Computed values

Within DFT-r2SCAN, La2Y3LiS8 (space group P1) is found to have a mean nearest-neighbour (NN) distance of yttrium for a coordination number of 8 of 2.922 Å.